* Sr4SeTe3 [Cmmm]: DFT-PBEsol Debye temperature from elastic wave velocities 221.5 K
* Ag6ZnSn2 [Immm]: DFT-PBEsol Debye temperature from elastic wave velocities 176.2 K
* Ti₂TaWCo₈Ni₄ [Fmm2]: EAM (force field) Debye temperature from elastic wave velocities 350.7 K
* LaPdZn intermetallic [Pnma]: DFT-PBEsol Debye temperature from elastic wave velocities 182.4 K
* HfZrIr₃W intermetallic [R3m]: DFT-r2SCAN Debye temperature from elastic wave velocities 344.3 K
* ordered Ge₁.₅Si₁.₅N₄ [Cc]: DFT-PBEsol Debye temperature from elastic wave velocities 736.0 K
* CuZn₃Ga intermetallic [Cmcm]: DFT-PBEsol Debye temperature from elastic wave velocities 334.5 K
* ZnSiSbAs [I2₁2₁2₁]: PET-OMAD-S (machine-learned potential) Debye temperature from elastic wave velocities 302.2 K
* BeCd₂SeTe₂ [I4̄m2]: DFT-PBEsol Debye temperature from elastic wave velocities 206.6 K
* CaAu₂Al intermetallic [Pnma]: DFT-PBEsol Debye temperature from elastic wave velocities 223.7 K
* NbMoCo4 [P-3m1]: DFT-PBEsol Debye temperature from elastic wave velocities 505.9 K
* barium indium antimonide (Ba₃In₂Sb₄) [C2/m]: MACE-MPA-0 (machine-learned potential) Debye temperature from elastic wave velocities 148.8 K
* titanium vanadium silicide (Ti₂VSi₃) [Amm2]: DFT-PBEsol Debye temperature from elastic wave velocities 595.7 K
* ordered Hf₂Mo₀.₅W₀.₅Si₂ [P4/m]: DFT-HSE06 Debye temperature from elastic wave velocities 389.8 K
* Ni₂Cu₃In₅ intermetallic [Cm]: MACE-MPA-0 (machine-learned potential) Debye temperature from elastic wave velocities 253.5 K
* Cd2SnPbPAs3 [P1]: DFT-r2SCAN Debye temperature from elastic wave velocities 221.7 K
* TiNbPdZn intermetallic [P4mm]: DFT-PBEsol Debye temperature from elastic wave velocities 311.4 K
* CaPb2Te3 [P-3m1]: DFT-PBEsol Debye temperature from elastic wave velocities 192.9 K
* Ba₂ZnNSb [P2₁/m]: MACE-MPA-0 (machine-learned potential) Debye temperature from elastic wave velocities 203.0 K
* Ca₆AuZn₅ intermetallic [Cmmm]: DFT-PBEsol Debye temperature from elastic wave velocities 262.1 K
* cesium copper antimonide (Cs₅CuSb₂) [R3̄m]: DFT-PBEsol Debye temperature from elastic wave velocities 98.84 K
* Cs3Rb2AuBi2 [R-3m]: DFT-PBEsol Debye temperature from elastic wave velocities 98.84 K
* Zn₂Cd₄S₅Se [P1]: DFT-HSE06 Debye temperature from elastic wave velocities 252.0 K
* Fr2Zn2Te3 [C2/m]: DFT-PBEsol Debye temperature from elastic wave velocities 120.4 K
* Sc6O5 [C2/m]: DFT-r2SCAN Debye temperature from elastic wave velocities 632.0 K
* indium gallium selenide (InGaSe₃) [Cc]: DFT-PBEsol Debye temperature from elastic wave velocities 194.2 K
* SrAs₂SeS₃ [P1]: DFT-r2SCAN Debye temperature from elastic wave velocities 170.0 K
* LuTi₂Ir₂ intermetallic [Fmmm]: DFT-PBEsol Debye temperature from elastic wave velocities 224.6 K
* Ba₃Be₃AsP₂H₃ [R3]: DFT-r2SCAN Debye temperature from elastic wave velocities 396.7 K
* hafnium titanium nitride (Hf₂TiN₂) [C2/m]: PET-MAD-S 1.6 (machine-learned potential) Debye temperature from elastic wave velocities 466.3 K
* Ba₂CrO₃F [P4/nmm]: DFT-PBEsol Debye temperature from elastic wave velocities 363.5 K
* CoCu₃Sn₆ intermetallic [P2₁/c]: DFT-PBEsol Debye temperature from elastic wave velocities 222.0 K